Zr3In2Al (P4/mmm) by optB88-vdW -> mean density of states in a window of roughly ±0.4 eV centred on E_F 0.705 states/eV per atom
Ca2RhZn3 (P6_3/mmc, hexagonal) by r2SCAN meta-GGA -> mean density of states in a window of roughly ±0.4 eV centred on E_F 0.485 states/eV per atom
GeSi2O6 (C2/c, monoclinic), (001) surface plane, film 9.0 angstroms in thickness by HISS -> theoretical band gap 5.1 eV
SnSSe (P3m1, trigonal), P_Se (site 4 of 4), dopant: P, 8.33% by rev-vdW-DF2 (remark: doubtful: the moment doesn't fit the electron count, so bands are partly filled on this k-mesh) -> theoretical ε(lowest unoccupied) − ε(highest occupied) 0.000 eV